DFT results

| formula | system | functional | remark | energy of the activated complex relative to the reactant in the gas phase [eV] |
|---|---|---|---|---|
| elementary step N2H4* ⟶ NH2NH* + H* on a Ru(10-15) surface precovered with trimethylenemethane, C(CH2)3, at 2.2 nm⁻² | 1.35 nm² cell, tmm: trimethylenemethane | r²SCAN+rVV10//rev-vdW-DF2 | the same calculation in rev-vdW-DF2 missed its lab check on clean surfaces' barriers; the layer has a lower arrangement that the search missed; counts from the reactant's rearranged layer; the search may have missed a lower arrangement of the layer; any barrier to entering the layer is left out | -1.32 |